Computed values

crystal & space group & system & functional & remark & result \\
\hline
BiScPb2O6 & R-3, no. 148 & ε_[0001] = -0.75%, uniaxial & DFT (r2SCAN) & - & E_strain 0.276 meV per atom; uniaxial tensile stress (negative in compression) -1.129 GPa \\
WTeO6 & Cmmm & -0.8% biaxial strain in the (100) plane & DFT (PBEsol) & - & E_strain 2.996 meV per atom; average in-plane normal stress (+ tensile, − compressive) -3.886 GPa \\
In2AuNi2Cu & Cmmm, no. 65 & ε_[001] = -3%, uniaxial & PET-OMAD-S (machine-learned potential) & doubtful: it relaxed to a cell whose proportions differ from the given one's by over 8% & E_strain 7.890 meV per atom; uniaxial tensile stress (negative in compression) -4.858 GPa \\
Hg3Cd5Se6Te2 & R3m, no. 160 & ε_[1-100] = -0.75%, uniaxial & MACE-MPA-0 (machine-learned potential) & - & E_strain 0.207 meV per atom; uniaxial tensile stress (negative in compression) -0.273 GPa \\
IrRu2O6 & P-3m1, no. 164 & +1.6% biaxial strain parallel to (0001), zero out-of-plane strain & MACE-MPA-0 (machine-learned potential) & - & E_strain 9.875 meV per atom; average in-plane normal stress (+ tensile, − compressive) 9.608 GPa \\
AlIn4AsSb4 & R3m, no. 160 & under biaxial strain of -1% in the (0001) plane & DFT (PBEsol) & - & E_strain 2.003 meV per atom; average in-plane normal stress (+ tensile, − compressive) -0.997 GPa \\
Mn3FeB3C & Pm & +2.4% biaxial strain in the (001) plane & PET-OMat-S (machine-learned potential) & - & E_strain 11.77 meV per atom; average in-plane normal stress (+ tensile, − compressive) 9.557 GPa \\
Ni2TiHfSi2 & R3m, no. 160 & -1.5% biaxial strain parallel to (0001), zero out-of-plane strain & hybrid DFT (HSE06) & doubtful: two programs disagree under PBEsol & E_strain 10.04 meV per atom \\
Cu2Au3 & P-3m1, no. 164 & ε_[11-20] = +2.4%, uniaxial & DFT (r2SCAN) & doubtful & E_strain -0.315 meV per atom \\
Rh3Cr2 & I4/mmm, no. 139 & +4.5% shear, axes [110] and [001] & MACE-MPA-0 (machine-learned potential) & - & E_strain 11.33 meV per atom; shearing stress (τ) 5.922 GPa \\
GeSiC & I-4m2, no. 119 & under biaxial strain of +1.5% in the (001) plane & GFN1-xTB (tight binding) & - & E_strain 4.485 meV per atom; average in-plane normal stress (+ tensile, − compressive) 3.269 GPa \\
Fe9CoPt2 & C2/m & +1.5% biaxial strain in the (001) plane & EAM (force field) & - & E_strain 6.010 meV per atom; average in-plane normal stress (+ tensile, − compressive) 5.365 GPa \\
Co3Ir3Mo2 & Pm, no. 6 & ε_[100] = +0.5%, uniaxial & PET-OMat-S (machine-learned potential) & - & E_strain 0.393 meV per atom; uniaxial tensile stress (negative in compression) 1.877 GPa \\
InScY6N8 & P2/m, no. 10 & -1.5% biaxial strain parallel to (100), zero out-of-plane strain & PET-MAD-S 1.6 (machine-learned potential) & - & E_strain 7.805 meV per atom; average in-plane normal stress (+ tensile, − compressive) -6.201 GPa \\
Sb2Se2Te & R-3m, no. 166 & ε_[0001] = +2%, uniaxial & r2SCAN+D3(BJ) & - & E_strain 0.998 meV per atom; uniaxial tensile stress (negative in compression) 0.562 GPa \\
Mo2TiHfO10 & P-1, no. 2 & ε_[001] = +1.6%, uniaxial & SevenNet-l3i5 (machine-learned potential) & - & E_strain 2.642 meV per atom; uniaxial tensile stress (negative in compression) 3.225 GPa \\
AlAg2 & Pmmn, no. 59 & -1.5% biaxial strain parallel to (001), zero out-of-plane strain & EAM (force field) & - & E_strain 5.759 meV per atom; average in-plane normal stress (+ tensile, − compressive) -3.857 GPa \\
GaInCuAgSe4 & I-4, no. 82 & under biaxial strain of +2% in the (100) plane & DFT (r2SCAN) & - & E_strain 3.515 meV per atom; average in-plane normal stress (+ tensile, − compressive) 1.153 GPa \\
Nb5Ir4Pd & P4/mmm & -1% uniaxial strain along [001] & MACE-MPA-0 (machine-learned potential) & - & E_strain 1.576 meV per atom; uniaxial tensile stress (negative in compression) -3.115 GPa \\
SnSr3Te4 & Pmm2, no. 25 & ε_[001] = +1%, uniaxial & DFT (r2SCAN) & - & E_strain 0.483 meV per atom; uniaxial tensile stress (negative in compression) 0.440 GPa \\
PbSnMo6 & Pm-3, no. 200 & under biaxial strain of -0.75% in the (001) plane & PET-OMAD-S (machine-learned potential) & - & E_strain 2.808 meV per atom; average in-plane normal stress (+ tensile, − compressive) -3.668 GPa \\
AlIn6As6P & R3m, no. 160 & under biaxial strain of -3% in the (0001) plane & DFT (r2SCAN) & - & E_strain 21.29 meV per atom; average in-plane normal stress (+ tensile, − compressive) -4.316 GPa \\
Ti4Zr3HfGe4 & Amm2, no. 38 & under biaxial strain of -1.2% in the (010) plane & PET-OMat-S (machine-learned potential) & - & E_strain 4.838 meV per atom; average in-plane normal stress (+ tensile, − compressive) -3.636 GPa \\
BaKP & F-43m, no. 216 & under biaxial strain of -2.4% in the (110) plane & PET-MAD-S 1.6 (machine-learned potential) & - & E_strain 5.965 meV per atom; average in-plane normal stress (+ tensile, − compressive) -1.095 GPa \\
AlGa2As3 & Cmc21, no. 36 & ε_[100] = -0.5%, uniaxial & DFT (PBEsol) & - & E_strain 0.210 meV per atom; uniaxial tensile stress (negative in compression) -0.551 GPa \\
V2MgP2O10 & C2/m, no. 12 & ε_[010] = +2%, uniaxial & PET-OMat-S (machine-learned potential) & - & E_strain 3.548 meV per atom; uniaxial tensile stress (negative in compression) 4.504 GPa \\
SiGeO4 & I-4, no. 82 & +1.8% shear, axes [100] and [001] & DFT (PBEsol) & - & E_strain 0.347 meV per atom; shearing stress (τ) 0.385 GPa \\
BiAlS & Cmc21, no. 36 & under biaxial strain of -3% in the (001) plane & SCAN & doubtful & E_strain 15.91 meV per atom \\
Sn2Ge3Se2Te3 & Imm2, no. 44 & ε_[001] = -1.5%, uniaxial & DFT (PBEsol) & - & E_strain 0.837 meV per atom; uniaxial tensile stress (negative in compression) -0.688 GPa \\
CoIn8 & P-62m & +1.5% biaxial strain in the (0001) plane & PET-OMat-S (machine-learned potential) & - & E_strain 1.218 meV per atom; average in-plane normal stress (+ tensile, − compressive) 0.440 GPa \\
TaBa2O4 & I4/mmm, no. 139 & ε_[001] = -1.6%, uniaxial & MACE-MPA-0 (machine-learned potential) & - & E_strain 1.252 meV per atom; uniaxial tensile stress (negative in compression) -1.517 GPa \\
copper aluminate spinel & - & ε_[111] = -1%, uniaxial & MACE-MPA-0 (machine-learned potential) & - & E_strain 0.735 meV per atom; uniaxial tensile stress (negative in compression) -2.399 GPa \\